r2SCAN+U predicts that V2O3F3 (P1) has a formation enthalpy of -2.65 eV per atom.
r2SCAN predicts that Heusler Co2MnTi has a formation enthalpy of -0.38 eV per atom.
PBE predicts that La3O12Ti4 (Amm2) has a formation enthalpy of -3.25 eV per atom.
r2SCAN+rVV10 gives Cr2InS6V (R-3) a formation enthalpy of -1.01 eV per atom.
r2SCAN+D3 gives Cu2HgHfTe4 (P-42m) a formation enthalpy of -0.41 eV per atom.
r2SCAN predicts that CdZr3 (P4/mmm) has a formation enthalpy of -0.08 eV per atom.
r2SCAN+rVV10 gives Cl4Cu2F2Pt (C2/m) a formation enthalpy of -1.01 eV per atom.
r2SCAN predicts that Bi2F5Na3O2 (I4/mmm) has a formation enthalpy of -2.39 eV per atom.
r2SCAN gives B4MgNi2Ti3 (Pmmm) a formation enthalpy of -0.75 eV per atom.
r2SCAN+rVV10 predicts that γ-I4Pt has a formation enthalpy of -0.17 eV per atom. In the lab, I4Pt (phase not stated) shows a formation enthalpy of -72.8 kJ/mol (298 K).
r2SCAN gives AlHfTi (P63/mmc) a formation enthalpy of -0.29 eV per atom.
r2SCAN gives O4RuV (Cm) (ISPIN = 1) a formation enthalpy of -1.90 eV per atom.
r2SCAN gives Al16Hf6Ir7 (Fm-3m) a formation enthalpy of -0.90 eV per atom.
r2SCAN+rVV10 gives Cu2KS4V (Ama2) a formation enthalpy of -0.95 eV per atom.
r2SCAN+U gives FeF2 (P-31m) a formation enthalpy of -2.48 eV per atom. In experiments on FeF2 (P42/mnm), the formation enthalpy is -711.3 kJ/mol (298 K).
r2SCAN+rVV10 predicts that Li2Sr2AlN3 (P3m1) has a formation enthalpy of -0.80 eV per atom.